Simulation summary

DFT-r2SCAN predicts that N replacing O near the interface of an amorphous SiO2 layer on amorphous InGaZnO4 (2.5 Å from interface 1 in a-InGaZnO4, coordinated by 1 Ga, 1 In and 1 Zn) (remark: one site in one model; shallow levels aren't counted; includes a wider rearrangement of the stack; a more oxidized form may be more stable; its depth differs with its charge) has an energetically favored charge state with the Fermi level at the top of the valence band of amorphous InGaZnO4 of 5 e and a q at E_F = E_CBM of amorphous InGaZnO4 of -1 e. DFT-r2SCAN predicts that Zn replacing Al near the interface of an amorphous Al2O3 layer on amorphous InGaZnO4 (0.9 Å from interface 1 in a-Al2O3, coordinated by 4 O) (remark: one site in one model; shallow levels aren't counted; includes a wider rearrangement of the stack) has an energetically favored charge state with the Fermi level at the top of the valence band of amorphous InGaZnO4 of 1 e and a q at E_F = E_CBM of amorphous InGaZnO4 of -1 e. TASK gives C on O's site with added H near the interface of amorphous HfO2 on amorphous InGaZnO4 (3.1 Å into the amorphous InGaZnO4 from interface 1) (remark: one site in one model; shallow levels aren't counted; the passivant doesn't stay bonded at the defect; includes a wider rearrangement of the stack; its depth differs with its charge) an energetically favored charge state with the Fermi level at the top of the valence band of amorphous InGaZnO4 of 7 e and a q at E_F = E_CBM of amorphous InGaZnO4 of -1 e.